According to hybrid DFT (HSE06), monoclinic Pt₂Si₂SO₅ in Cm (remark: doubtful: it includes the strain energy of another functional's geometry) has a mixing energy relative to PtSiS₃ and PtSiO₃ in the C2/m structure of 144.8 meV atom⁻¹.
At the hybrid DFT (HSE06) level, Pt2Si2S3O3 in Cm (remark: doubtful: it includes the strain energy of another functional's geometry) shows a mixing energy relative to PtSiS₃ and PtSiO₃ in the C2/m structure of 20.67 meV atom⁻¹.
At the hybrid DFT (HSE06) level, monoclinic Pt₂Si₂S₅O in Cm (remark: doubtful: it includes the strain energy of another functional's geometry) shows a mixing energy relative to PtSiS₃ and PtSiO₃ in the C2/m structure of -3.048 meV atom⁻¹.